Simulation summary

HSE06 gives ZnCd₂Mg₂S₃Se₂ in No. 8 a formation energy referenced to the Cm phases of Cd₄ZnS₃Se₂ and Mg₄ZnS₃Se₂ of 2.495 meV atom⁻¹.